Simulation summary

Q: What does r2SCAN meta-GGA give for Fe4 Si2 Ti1 (P4<sub>2</sub>/mnm)?
A: The L* is 81, the CIELAB a* is 0.00, the CIELAB b* is 3 and the chroma in the CIE L*a*b* colour space is 3.

Task: estimate the r²SCAN+rVV10 result for Ge1 Se1 Y2 (R-3m).
Answer: L* 65, CIELAB a* 4, CIELAB b* 1 and chroma in the CIE L*a*b* colour space 4